Computed values

## ordered Ga0.5Al0.5P (space group I-42d), neutral point defect Ga_Al, 32-atom cell, μi = μi(pure element)
LDA results
remark: doubtful: it includes the strain energy of another functional's geometry
ΔEf: 0.44 eV